Crystal	Space group	Theory	Result
ordered Ga0.5Al0.5Sb0.5As0.5	R3m, no. 160	r2SCAN+rVV10	atomic volume 25.8 Å3/atom
Co9ReO4(OH)17	P3m1, no. 156	r2SCAN+U+rVV10	calculated bandgap energy 1.47 eV